* rhombohedral Ba6PtAgAu2 in R3: r2SCAN meta-GGA mean Bader charge (Ba) 1.04 e, mean Bader charge (Pt) -1.87 e, mean Bader charge (Ag) -1.32 e, mean Bader charge (Au) -1.54 e
* monoclinic Ti2Zn2Al7 in C2/m: r2SCAN meta-GGA mean Bader charge (Ti) 0.89 e, mean Bader charge (Zn) -1.15 e, mean Bader charge (Al) 0.07 e